First-principles data

diamond-cubic Ge [Fd-3m], interstitial P, charge +1 by HSE06 hybrid DFT (remark: from a small supercell, whose images affect the defect strongly) → distance from P to Ge (the nearest Ge) 2.21 Å, stretching force constant between P and Ge (the nearest Ge) 13.7 eV/Å², distance from P to Ge (the 2nd to 3rd nearest Ge) 2.34 Å, stretching force constant between P and Ge (the 2nd to 3rd nearest Ge) 7.1 eV/Å², distance from P to Ge (the 4th to 5th nearest Ge) 2.93 Å, stretching force constant between P and Ge (the 4th to 5th nearest Ge) 1.4 eV/Å²